Q: What does rev-vdW-DF2 give for the band of the O-C stretch of CH3 bonded to O (mixed with the skeletal bend at Hf bonded to five O; the 3rd highest in wavenumber of 3 such; one mode per cell) at the reacting site after the step O-H* + Hf(OMe)4 → O-Hf(OMe)3* + MeOH on SiO2(101) (α-cristobalite, 4.9 single silanols/nm²) (slab model with a cell area of 1.6 nm²) (remark: not checked against measurements; the product may have lower forms)?
A: The infrared intensity per cell for polarization perpendicular to the surface is 5.4 km/mol.

Task: estimate the DD-PBE0 on HSE06 geometries result for a Ge-on-Zr substitution in monoclinic zirconium dioxide (charge +1, spin 1/2, about C1 symmetry, nucleus: Zr with 7 O at 2.03 to 2.22 Å, 2.21 Å from the atom with the most spin) (remark: the isotropic part is numerically unsure by about 3 MHz; the isotropic part lacks core polarization).
Answer: isotropic component of the ⁹¹Zr hyperfine tensor 8.98 MHz

Task: estimate the rev-vdW-DF2//r2SCAN+rVV10 result for CO on clean MgO(100) (adsorbed as the whole molecule, 0.71 per square nanometre).
Answer: adsorbate binding energy Eb (more negative = stronger binding) -0.25 eV

Q: What does DFT-r2SCAN give for planar-constrained hexagonal h-AlN with 25% of the cations replaced by Sc (epitaxially strained to the (0001) plane of the wurtzite phase at 0% biaxial strain, single Al36Sc12N48 SQS) (remark: not checked against measurements)?
A: The unit-cell parameter a is 3.223 angstrom and the c-axis lattice parameter is 4.480 angstrom.

Q: What does r2SCAN+rVV10 give for a free-standing (-111) film of 5 cation layers cut from monoclinic (P21/c) Hf0.5Zr0.5O2 (Hf and Zr in alternate planes, 1×2 cell, bare) (remark: the same calculation in HSE06 missed its lab check; the k-mesh can miss a band edge)?
A: The ionisation energy from the bulk band edge (mean of both faces) is 7.21 eV.

Q: What does DFT-r2SCAN give for an O atom (bonded to 3 In; 3.31 Å from the defect) at an O vacancy holding one H (charge +1; as H on metal; the missing O was bonded to 3 In and 1 Zn; nearest metals In at 2.0 Å, In at 2.4 Å, In at 2.5 Å, Zn at 2.9 Å and In at 3.4 Å) in amorphous 5:1:3 indium-gallium-zinc oxide (remark: such values missed their lab check; a learned potential made the glass; the structure isn't a minimum in HSE06)?
A: The C_Q(¹⁷O) is 6.41 MHz and the quadrupolar asymmetry is 0.59.

Task: estimate the PBE0-D3(BJ)//ωB97X-D3(BJ) result for the gas-phase ion-pair formation e⁻ + Ru(C4H6)(CO) → Ru(CO)⁻ + 1,3-C4H6⁺ + e⁻ (ligand: butadiene) (remark: not checked against measurements).
Answer: 0 K thermochemical threshold energy 10.23 eV

Q: What does CCSD(T) with measured sublimation enthalpies and rev-vdW-DF2's formation energy of the solid give for the reaction of gaseous TiF4 with 2 Si2H6(g) to give solid TiSi2, 2 SiF2(g) and 6 H2(g)?
A: The ΔH_rxn(298 K) is 0.31 eV.

Q: What does rev-vdW-DF2 give for the reaction HCOOH* + Cl* → HCOO* + HCl* on Mo(110) precovered with 8.0 Cl per nm² (periodic surface cell of 1.12 square nanometres) (remark: this method missed its lab check on clean surfaces' barriers; the barrier may be far too high, as the path may not begin at the reactant's lowest pose; the layer rearranges into a higher form than its reference, and a lower one may exist; it binds differently on the clean surface)?
A: The transition-state energy relative to that on the clean surface, both referenced to the gas phase is 2.17 eV.

Task: estimate the PBE0-D3(BJ)//ωB97X-D3(BJ) result for the gas-phase dissociative ionization e⁻ + HNSi → SiN⁺ + H + 2 e⁻ (parent molecule: iminosilylene) (remark: not checked against measurements).
Answer: 0 K thermochemical threshold energy 15.25 eV

Q: What does PBEsol + Landauer transport give for Sn substituting for Al at the Σ5 (310)[001] symmetric tilt grain boundary in CsCl-type NiAl (1.29 solute atoms per nm²) (remark: the same calculation in r2SCAN missed its lab check on pure metals' clean boundaries; may not be converged)?
A: The solute-induced increase in specific grain boundary resistance is 0.036 fΩ m², the specific resistance is 0.592 fΩ m², the R̄ is 37.3 % and the ballistic Landauer conductance per unit area is 0.6307 ×10¹⁵ S/m².

Q: What does transition-state theory on optB88-vdW//r2SCAN+rVV10 (no better than guessing on published processes) give for the initial uptake of tricarbonyl(1,3-cyclohexadiene)ruthenium with no inhibitor on Ru(0001) (clean) vs. a-TiO2 (4.1 OH nm⁻²) (at 10 Pa precursor) (remark: r2SCAN+rVV10 missed its lab check on sticking probabilities; first steps on ideal surfaces, not a film's selectivity; one patch of a glass that a learned potential made; the limits are for a further step that takes 1 s or no time; this approach missed its lab check on selectivity; uptake on Ru(0001) may be too high)?
A: The lower limit of log10 of the uptake-rate ratio Ru(0001)/TiO2 at 150 °C is 3.7, the lower limit of log10 of the uptake-rate ratio Ru(0001)/TiO2 at 250 °C is 4.2, the lower limit of log10 of the uptake-rate ratio Ru(0001)/TiO2 at 350 °C is 4.5, the upper estimate of log10 of the uptake rate on Ru(0001) relative to TiO2 at 150 °C is 7.0, the upper estimate of log10 of the uptake rate on Ru(0001) relative to TiO2 at 250 °C is 9.4 and the upper estimate of log10 of the uptake rate on Ru(0001) relative to TiO2 at 350 °C is 10.7.

Q: What does r2SCAN+rVV10//rev-vdW-DF2 give for the SiHN(CH3)2* → SiN(CH3)2* + H* step on the Si-terminated IrSi(011) slab (axes b < a < c) (remark: the same calculation in rev-vdW-DF2 missed its lab check; the saddle has no imaginary mode on a rigid slab)?
A: The reaction barrier measured from the adsorbed reactant is 1.16 eV.

Task: estimate the HISS result for an N dangling bond (backed by two Si and one Ga) near the interface of Si3N4 on the polar faces of GaN (amorphous Si3N4 on GaN(0001) (Ga face), interface no. 1, 1.1 Å from the interface into the Si3N4) (remark: one site in one model; shallow levels aren't counted).
Answer: stable charge state at the VBM of GaN 1 e and stable defect charge state at EF = EC of GaN -1 e

Q: What does DFT-HSE06 give for a V_N defect in the TiN(001)–a-ZrO2–TiN(001) sandwich (in the electrode, 4.2 Å from interface 1, coordinated by 6 Ti, 8.6×10¹³ cm⁻²) (remark: one site in one model; the oxide holds a little charge at the Fermi level; only its sign was checked against measurements)?
A: The electron injection barrier shift (positive = EWF increase) is -0.06 eV.

Q: What does DFT-r2SCAN give for Li2CuSn (F-43m) (r2SCAN structure)?
A: The ρ₀λ product (constant mean free path approximation) is 11.1 ×10⁻¹⁶ Ω m².

Task: estimate the ωB97X-D3(BJ) result for the product complex of the gas-phase protolysis Rh(CH2CHCH2)3 + H2O2 → Rh(CH2CHCH2)2(OOH) + CH3CHCH2 (singlet).
Answer: S − S(separated reactants) at 298 K and 1 bar -152.4 J/(mol K) and Hirshfeld group charge Q of the atoms originating from the first reactant 0.30 e

Q: What does RPBE//r2SCAN+rVV10 give for the etch step (*Ge)2(*GeH)SiH + HF(g) → (*Ge)(*GeH)SiHF + *GeH (HF breaking the Si-Ge back bond) on H-covered Si0.5Ge0.5(100) surface (2×1, 1 H on each dimer atom) (central Si with r(Si–H) = 1.49 Å and r(Si–Ge) = 2.38, 2.39, 2.45 Å before reaction, scissile bond 2.39 Å, A_cell = 1.22 nm²) (remark: not checked against measurements; one random arrangement of the alloy)?
A: The energy of adsorption before reaction (negative = favourable) is 0.03 eV and the energy of reaction (infinitely separated reactants to product) is -0.11 eV.

Q: What does r2SCAN + 3- and 4-phonon and isotope scattering give for cubic indium(III) phosphide (No. 216) (remark: not checked against measurements)?
A: The mean phonon relaxation rate 1/τ (T = 300 K, f = 0.5 THz) is 1.3 ns⁻¹, the mean phonon relaxation rate 1/τ (T = 300 K, f = 1 THz) is 5.3 ns⁻¹, the mean phonon relaxation rate 1/τ (T = 300 K, f = 1.5 THz) is 5.8 ns⁻¹, the mean phonon relaxation rate 1/τ (T = 300 K, f = 2 THz) is 20 ns⁻¹ and the mean phonon relaxation rate 1/τ (T = 300 K, f = 3 THz) is 29 ns⁻¹.

Task: estimate the DFT-HSE06 result for an Al-vacancy complex in silicon-I (charge 0, spin 1/2, about C2h symmetry, nucleus: Si with 4 Si at 2.36 to 2.39 Å, 4.0 Å from the atom with the most spin, mean of 2 alike) (remark: sensitive to the k-mesh; the isotropic part lacks core polarization).
Answer: isotropic hyperfine constant a(²⁹Si) -6.66 MHz and axial component b of the ²⁹Si hyperfine tensor (A∥ = a + 2b) -1.86 MHz

Q: What does DFT-r2SCAN give for a Ga atom (bonded to 5 O; 3.44 Å from the defect) at an O vacancy (charge 0; the missing O was bonded to 3 Ga; nearest metals Ga at 1.5 Å, Ga at 1.6 Å, Ga at 2.2 Å, Ga at 3.4 Å and Ga at 3.5 Å) in Ga2O3 in the amorphous phase (remark: such values missed their lab check; a learned potential made the glass)?
A: The C_Q(⁷¹Ga) is 14.7 MHz and the quadrupolar asymmetry is 0.69.

Q: What does DFT-r2SCAN give for an O atom (neighbours Zn at 1.93 Å (which has 4 O), Zn at 2.03 Å (4 O), Zn at 2.11 Å (4 O), In at 2.15 Å (5 O); 2.37 Å from the defect) at an O vacancy holding one H (charge -1; as H on metal; the missing O was bonded to 1 In and 3 Zn; nearest metals Zn at 1.5 Å, Zn at 2.0 Å, Zn at 2.1 Å, In at 2.1 Å and In at 3.5 Å) in In-Zn-O in the amorphous phase (In:Zn at. ratio 1:3) (remark: such values missed their lab check; a learned potential made the glass; it may ionize in a larger cell; metals trap two of the electrons, and in HSE06 such forms are almost never as stable as charge +1; the sign means little, as η is near 1)?
A: The C_Q(¹⁷O) is 2.75 MHz and the quadrupolar asymmetry is 0.95.

Q: What does transition-state theory on r2SCAN+rVV10 give for tetrakis(dimethylamido)hafnium adsorbed on a full inhibitor layer of hexafluoroacetylacetone (enol) (bound by Hhfac → C5HO2F6* + ½ H2; 2.0 per nm²) on clean tungsten (110) surface (1.48 nm² supercell, gas pressure 10 Pa) (remark: not checked against measurements; with estimated vibrations)?
A: The log10 of the equilibrium fractional coverage by the intact molecule at 250 °C, ignoring reactions is -5.7.

Task: estimate the DFT-PBEsol result for randomly placed Ni vacancies in Ni2Si (dinickel silicide) (No. 62) (5% of Ni sites, equivalent to 3.1 per 100 total lattice sites).
Answer: DOS at EF 0.46 states/(eV atom)

Q: What does ωB97M-V/C-PCM//B3LYP-D4 give for Ge–H oxidation in Ge(SiH3)2(OH)–H (SiGe model cluster) by HO2⁻(aq) (3 additional explicit water molecules, 1 M etchant, stepwise oxidation) (remark: this method missed its lab check; probably too high, as this functional overestimates saddles with a long O-O bond; ωB97M-V's barriers for Ge and SiGe are far above those from measured etch rates)?
A: The largest free energy barrier at 25 °C measured from the reactants or any preceding minimum is 113.8 kJ/mol and the log10 of the pseudo-first-order Eyring rate constant per bond in s⁻¹ at 25 °C and 1 mol/L etchant is -7.1.

Task: estimate the PBEsol on HSE06 geometries result for a N-on-O substitution in zircon-type hafnium orthosilicate (charge 0, spin 1/2, about Cs symmetry, nucleus: Hf with 7 O at 2.11 to 2.31 Å and 1 N at 2.27 Å, 2.27 Å from the atom with the most spin).
Answer: Voronoi spin population of the atom -0.009 electrons

Task: estimate the RPBE on r2SCAN geometries result for the inclusion of four cubically stacked layers on (0001) in Zr (zirconium) (No. 194) (both interfaces combined) (remark: not checked against measurements).
Answer: fault energy per unit area 382 mJ/m²

Task: estimate the RPBE//rev-vdW-DF2 result for the surface reaction Mo(NH3)(CO)3(ads) → Mo(CO)3(ads) + NH3(ads) on Mo/N-terminated β-Mo2N(001) (remark: this method puts whole depositions too far uphill; the program warned about an electronic state).
Answer: reaction energy with each species adsorbed separately 0.29 eV

Q: What does r2SCAN+rVV10 give for one calcium atom on an unsupported 1H-phase WS2 monolayer with one sulfur vacancy on the upper side (as-landed position, atom supplied from below)?
A: The Bader partial charge of calcium is 1.51 e, the local magnetic moment on the Ca atom from Hirshfeld partitioning is 0.00 μ_B, the spin moment of the whole cell (N↑ − N↓) is 0 μ_B, the closest Ca–S distance is 2.60 angstrom and the closest Ca–W distance is 3.38 angstrom.

Q: What does LC-ωPBE-D3(BJ)/SMD//B3LYP-D4 give for the silicon nitride wet-etch step in which aqueous HF with H3PO4 breaks the Si-N bond of the model cluster Si(OH)3-NHSiH3 (3 more waters included explicitly, 1 mol dm⁻³ etchant with its components already associated, proceeds associatively) (remark: this method missed its lab check)?
A: The ΔGRC relative to isolated reactants (T = 25 °C) is 22.3 kJ/mol, the free energy of the Si–F bond-forming transition state TS1 relative to the isolated reactants at 25 °C is 44.4 kJ/mol, the relative Gibbs energy of the intermediate adduct (25 °C, separated reactants taken as zero) is -6.7 kJ/mol and the ΔGPC relative to isolated reactants (T = 25 °C) is -48.3 kJ/mol.

Task: estimate the DFT-r2SCAN result for off-center Cl on Pt's site in AlPt (No. 198) (remark: not checked against measurements).
Answer: defect formation energy relative to the lowest-energy Cl site at the Pt-rich limit where a native defect becomes spontaneous 0.95 eV, defect formation energy relative to the lowest-energy Cl site at the Al-rich limit where a native defect becomes spontaneous 0.00 eV and defect formation energy relative to the lowest-energy Cl site, with chemical potentials halfway between their extremes 0.00 eV

Q: What does PBEsol on r2SCAN+rVV10 geometries give for lanthanum replacing hafnium paired with a vacancy of oxygen at the 180-degree domain wall on (010) in polar orthorhombic (Pca21) HfO2 (for a complex in the +1 charge state at (0, 0, 0) and (-0.25, -0.25, 0.25) of the nonpolar parent cell, 3-fold oxygen site, one complex per 53 Å² of Pbca-like wall, tetragonal distortion inverted, polar layers in registry) (remark: not checked against measurements; uncorrected for its images' field, which can attract the wall)?
A: The defect–domain-wall binding energy (positive = attractive) is -0.013 eV and the abs(E_domain 1 − E_domain 2) of the defect is 0.000 eV.